- FeAsCl (space group Pmn21), (0 1 0) surface plane, 5.7-Å-thick slab: PET-MAD-S 1.6 (machine-learned potential) surface energy per unit area 1.8 J m-2
- Ti2HfCN2 (space group I4/mmm), (110) surface, 8.8 Å film: r2SCAN surface energy per unit area 1.4 J m-2
- BiSbSe3 (space group Cc), (0 1 0) surface plane, 14.9-Å-thick slab: PBE (remark: doubtful: it includes the strain energy of another functional's geometry) surface energy per unit area 0.2 J m-2
- NiAl5 intermetallic (space group P2/m), (0 0 1) surface plane, 19.4-Å-thick slab: r2SCAN+rVV10 (remark: doubtful: it includes the strain energy of another functional's geometry) surface energy per unit area 1.1 J m-2
- In2AlP3 (space group P3m1), (11-20) surface, 6.2 Å film: PET-OMat-S (machine-learned potential) surface energy per unit area 0.7 J m-2
- 4H-ZnS, (10-10) surface plane, 16.7-Å-thick slab: PBE surface energy per unit area 0.5 J m-2
- palladium platinum sulfide PdPtS2 (space group Pmm2), (1 1 0) surface plane, 12.1-Å-thick slab: PET-OMAD-S (machine-learned potential) surface energy per unit area 0.9 J m-2
- scandium aluminum nitride Sc2AlN3 (space group Immm), (0 0 1) surface plane, 18.5-Å-thick slab: PBE surface energy per unit area 2.6 J m-2
- tantalum niobium carbide TaNbC2 (space group P4/mmm), (1 1 0) surface plane, 4.4-Å-thick slab: RPBE (remark: doubtful: it includes the strain energy of another functional's geometry) surface energy per unit area 1.5 J m-2
- sinoite (Si2N2O), (0 1 0) surface plane, 5.5-Å-thick slab: LDA (remark: doubtful: it includes the strain energy of another functional's geometry) surface energy per unit area 2.3 J m-2
- Ga4AlP5 (space group R3m), (11-20) surface, 7.7 Å film: PBEsol surface energy per unit area 0.9 J m-2
- HfWN2 (space group P-6m2), (11-20) surface, 4.4 Å film: PBE surface energy per unit area 2.5 J m-2
- indium gallium aluminum antimonide InGa2Al2Sb5 (space group R3m), (11-20) surface plane, 8.8-Å-thick slab: PBEsol surface energy per unit area 0.5 J m-2
- Hg3SeTe2 (space group P3m1), (11-20) surface plane, 6.8-Å-thick slab: PET-OMAD-S (machine-learned potential) surface energy per unit area 0.2 J m-2
- ilmenite NbLiO3, (0001) surface plane, 13.9-Å-thick slab: LDA surface energy per unit area 0.4 J m-2
- C16 CuAl2, (1 0 1) surface plane, 9.5-Å-thick slab: PET-OMAD-S (machine-learned potential) surface energy per unit area 1.2 J m-2